DFT-r2SCAN run on cubic boron arsenide, C incorporated on the As sublattice adjacent to C incorporated on the As sublattice, charge 0, Cs symmetry, local vibrational mode: the 9th highest of 12 found about its light atoms, in a phonon gap (remark: the structure may be metastable in r2SCAN; further local modes may be missing) finished: E_kin(atom)/E_kin(mode) for the defect C farther from its nearest B = 0.34, fraction of the mode's kinetic energy on a B atom 1.62 Å from the defect's C atom (larger fraction of 2 such atoms) = 0.13, lower of the kinetic energy distribution (KED) fractions for the 2 boron atoms 1.62 Å from the defect's carbon = 0.12, squared amplitude of the normalized mass-weighted eigenvector on a B atom 1.63 Å from the defect C = 0.11, proportion of the vibrational mode's kinetic energy carried by the defect C with the smaller separation from its closest B = 0.07, squared amplitude of the normalized mass-weighted eigenvector on a B atom 1.59 Å from the defect C = 0.06
r2SCAN on HSE06 geometries run on α-quartz silica [P3221, #154], O self-interstitial adjacent to Zr incorporated on the Si sublattice, charge -1, spin 1/2, about C1 symmetry, nucleus: O with 1 Si at 1.68 Å and 1 Zr at 2.05 Å, part of the defect, 2.04 Å from the atom with the most spin (remark: in a test radical the isotropic part was over 25% off the all-electron value) finished: isotropic ¹⁷O HFCC = -48.2 MHz, anisotropic part b of the ¹⁷O hyperfine interaction (A∥ = a_iso + 2b) = -72.7 MHz
r2SCAN with a full core hole run on amorphous InGaZnO4 of low density (4.75 g/cm³), O atom (of a hydroxyl; neighbours Ga at 1.89 Å (which has 4 O), In at 2.17 Å (5 O); H at 0.977 Å; 0.98 Å from the defect) at interstitial H (charge +1; as a hydroxyl; nearest metals Ga at 2.5 Å, Ga at 2.7 Å, In at 2.8 Å, Ga at 3.3 Å and Ga at 3.9 Å), 1 eV broadening, energy scale calibrated to ZnO's measured peak (remark: not checked against measurements; a learned potential made the glass; includes a lasting rearrangement of the glass) finished: O K-edge XAS peak cross-section (1st of 3 peaks) = 1.22 Mb, peak absorption cross section at the oxygen K edge (2nd peak out of 3) = 1.06 Mb, O K-edge NEXAFS cross section at the 3rd of 3 maxima = 0.42 Mb
LAK on r2SCAN geometries run on amorphous indium-zinc oxide (1:2 In:Zn), O atom (bonded to 4 Zn at 1.92 to 2.00 Å), quenched, defect-free, sample ID 3 (remark: such values missed their lab check; a learned potential made the glass) finished: electric quadrupole coupling constant C_Q of the O-17 nucleus = 0.64 MHz
HSE06 on r2SCAN geometries run on aluminum nitride [P63mc, #186], interstitial Mg at the threading mixed (a+c) dislocation, Burgers vector b = 1/3⟨11-23⟩, ξ ∥ [0001], glide plane (1-100), most stable core structure found, defect spacing of 10.0 Å along the dislocation line (remark: the same calculation in r2SCAN missed its lab check in Si; the core shifts or is rebuilt, so it depends on the defects' spacing; may not be converged with the cell's size) finished: binding energy to the dislocation (positive = attractive) for a mid-gap Fermi level, charge state 0 at the core and +2 in the bulk = 5.32 eV, Eb to the dislocation (q = +2, Eb > 0 attractive) = 3.60 eV, Eb to the dislocation (q = 0, Eb > 0 attractive) = 9.08 eV
rev-vdW-DF2 run on HI/Ru(0001) precovered with tmm at a density of 2.9 nm⁻², 1.02 nm² cell, tmm: trimethylenemethane (remark: this method missed its lab check on clean surfaces) finished: adsorption energy E_ads (negative = bound) = -0.20 eV
RPBE//rev-vdW-DF2 run on the reaction MoCl5* + Si* → MoCl4* + SiCl* on Mo(321) precovered with 5.4 Si per nm², 1.11 nm² cell (remark: an adsorbed state may be short-lived; it may split as it lands; a lower minimum lies just before the saddle; the top lies below the separated reactants or products) finished: transition-state energy relative to the separately adsorbed reactants = -0.03 eV
PBEsol on r2SCAN geometries run on dimolybdenum carbide [Pbcn, #60], vacancy-mediated migration of Ag, substituting for Mo, with an Mo vacancy partner, cell setting a < c < b (remark: not checked against measurements) finished: solute–vacancy binding energy (positive = attractive) = 0.47 eV
HSE06 + one-dimensional multiphonon theory run on wurtzite zinc oxide [P63mc, #186], zinc–oxygen divacancy, net spin moment: 1 μB for charge +1, 0 μB for charge 0 (remark: other routes probably dominate; such values missed their lab check badly, and real capture can be far faster) finished: direct multiphonon electron capture cross-section at room temperature, charge state +1 = 5e-20 cm², direct multiphonon electron capture cross-section at 150 K, charge state +1 = 3.7e-21 cm², direct multiphonon electron capture cross-section at 450 K, charge state +1 = 3.4e-19 cm², direct multiphonon electron capture coefficient at room temperature for the defect in charge state +1 = 1.2e-12 cm³/s, thermal activation energy of σn near 300 K, electron capture at q = +1 = 0.12 eV
DFT-r2SCAN run on HfO2 [Pca21], Si on Hf's site next to interstitial O, charge -2, at a 3-fold site of O, C1 symmetry, local vibrational mode: the 3rd highest of 3 found about its light atoms (remark: may lie within the host's longitudinal optical band) finished: proportion of the vibrational mode's kinetic energy localised on the silicon of the defect = 0.23, fraction of the mode's kinetic energy on one O atom 1.68 Å from the defect Si atom = 0.18, fraction of the mode's kinetic energy on one O atom 1.69 Å from the defect Si atom = 0.14, mode kinetic energy fraction on O at 2.44 Å from the defect's O = 0.08, mode KE fraction on one nearby O = 0.04, proportion of the vibrational mode's kinetic energy localised on the oxygen of the defect = 0.03
RPBE at r2SCAN's lattice run on zincblende gallium arsenide [F-43m, #216], Ga vacancy adjacent to Be incorporated on the Ga sublattice, charge -1, Cs symmetry, local vibrational mode: the 3rd highest of 3 (remark: the ground state's spin is unsure) finished: harmonic wavenumber for a supercell of 64 lattice sites with single-k-point sampling = 470 cm-1
r2SCAN+rVV10 run on bare Cu2O(111), C atom (bonded to H, 2 C and Hf; one of 5 alike) of intact adsorbed HfCp(NMe2)3, coverage 0.81 per nm² (remark: another termination may be more stable; the surface is metastable, as it has a lower form; partly dissociated, with a bond stretched by over 18%) finished: C–H bond length = 1.08 Å, shortest C–C bond length = 1.41 Å, longest C–C bond length = 1.42 Å, C–Hf bond length = 2.55 Å, height z (z = 0 at the top heavy atom of the adsorbate-free surface) = 3.9 Å
r2SCAN on HSE06 geometries run on zincblende boron nitride, B vacancy adjacent to S incorporated on the N sublattice, charge +1, spin 1/2, about Cs symmetry, nucleus: B with 3 N at 1.53 to 1.55 Å and 1 S at 1.89 Å, 3.08 Å from the atom with the most spin (remark: may be spin-contaminated) finished: boron-11 quadrupole coupling constant (QCC) = 1.05 MHz, net spin within the atom's Voronoi cell = -0.055 electrons
r2SCAN+rVV10 run on ferroelectric Pca2_1 ZrO2(001) film sandwiched between Ti-terminated TiN(111) electrodes under short-circuit conditions, 8 cation planes thick, rock-salt TiN strained to fit the film, abrupt single-domain model, polarization counted from cubic fluorite, polarized from bottom to top, with one O moved from the film's outermost layer into the electrode at the bottom interface, one per 80 Å², neutral cell (remark: not checked against measurements; an electrode reconstructed; the defect may be spread over several sites) finished: Bader electron transfer ΔN (defect → bottom-electrode atoms) = -0.72, Bader electron transfer ΔN (defect → top-electrode atoms) = 0.09, moved-O Bader charge = -1.46 e, insertion depth of the moved O relative to the first metal plane of the electrode = 1.10 Å
DLPNO-CCSD(T)/CBS//B3LYP-D4 plus ωB97M-V/SMD solvation run on reaction in water in which Cl2 oxidizes the Si–H bond of Si(SiH3)3–H (a molecular model of silicon), 3 further explicit waters, etchant at 1 mol/L (remark: this method missed its lab check) finished: Gibbs energy change ΔG for forming the prereaction complex from the separated reactants at 25 °C = 31.6 kJ/mol, product-complex free energy at 25 °C, referenced to the free reactants = -278.1 kJ/mol
LAK on r2SCAN geometries run on amorphous mixed oxide of indium, gallium and zinc in the atomic proportions 3:2:1, O atom (bonded to 2 In and 1 Ga at 1.83 to 2.13 Å) (the higher in coupling of 2 such), quenched, defect-free, sample ID 5 (remark: such values missed their lab check; a learned potential made the glass) finished: electric quadrupole coupling constant C_Q of the O-17 nucleus = 5.52 MHz